DFT results

- amorphous HfO2 with 6.7 OH per nm², reaction O-H* + Y(MeCp)3 → O-Y(MeCp)2* + MeCpH (Y(MeCp)3 = tris(methylcyclopentadienyl)yttrium) at a full inhibitor layer of butanethiol (bound by BuSH + OH* → C4H9S* + H2O; 3.3 per nm²), less one molecule per cell,, 1.19 nm² cell, gas at 10 Pa: transition-state theory on r2SCAN+rVV10 (remark: not checked against measurements; an unconfirmed saddle; one patch of a glass that a learned potential made; with estimated vibrations) Arrhenius activation energy of the reaction from the adsorbed state at 250 °C 0.82 eV, lg(A/s⁻¹) for the forward reaction of the adsorbed reactant, T = 250 °C 13.1, common logarithm of the forward reaction rate coefficient (per second, from the adsorbed state) at 250 °C 5.2, log10 of the reverse rate constant in s⁻¹ at 250 °C 7.9, log10 of the reactive sticking coefficient at 250 °C -1.1
- Si(100)-(2×1), with one Cl on each dimer atom, reaction MoCl5 → MoCl4(Cl)* + Cl* (in which the surface's Si-Cl bond parts, with what it took from the surface in brackets), 1.18 nm² cell, gas at 10 Pa: transition-state theory on optB88-vdW//r2SCAN+rVV10 (remark: r2SCAN+rVV10 missed its lab check on sticking probabilities) Arrhenius activation energy of the reaction from the adsorbed state at 250 °C 0.72 eV, common logarithm of the forward reaction rate coefficient (per second, from the adsorbed state) at 250 °C 4.2, log10 of the reverse rate constant in s⁻¹ at 250 °C 4.9, log10 of the forward turnover frequency in s⁻¹ at 250 °C, neglecting the reverse reaction -4.3
- TiN(100) (clean surface), reaction [C8H17S]* + Ru(tmm)(CO)3 → [C8H17S]Ru(tmm)(CO)2* + CO (Ru(tmm)(CO)3 = tricarbonyl(trimethylenemethane)ruthenium) at a full inhibitor layer of 1-octanethiol (bound by OctSH → C8H17S* + ½ H2; 5.6 per nm²), less one molecule per cell,, 1.78 nm² supercell, gas pressure 10 Pa: transition-state theory on rev-vdW-DF2//r2SCAN+rVV10 (remark: not checked against measurements; from a constrained structure, not a true saddle; its electronic state is in doubt; the reference layer relaxed to a lower form; with estimated vibrations) Arrhenius activation energy of the reaction from the adsorbed state at 250 °C 3.41 eV, common logarithm of the forward reaction rate coefficient (per second, from the adsorbed state) at 250 °C -21.6
- bare Ru(0001), reaction Ru(EtCp)2 → C14H17Ru* + H* (by C-H scission; Ru(EtCp)2 = bis(ethylcyclopentadienyl)ruthenium) at a full inhibitor layer of benzoic acid (bound by PhCOOH → C7H5O2* + ½ H2; 1.9 per nm²), less one molecule per cell,, 1.57 nm² cell, gas at 10 Pa: transition-state theory on r2SCAN+rVV10 (remark: not checked against measurements; an unconfirmed saddle; the inhibitors move aside, over an unknown barrier; with estimated vibrations) Arrhenius activation energy of the reaction from the adsorbed state at 250 °C 0.93 eV, lg(A/s⁻¹) for the forward reaction of the adsorbed reactant, T = 250 °C 13.1, common logarithm of the forward reaction rate coefficient (per second, from the adsorbed state) at 250 °C 4.2, log10 of the reactive sticking coefficient at 250 °C 0.0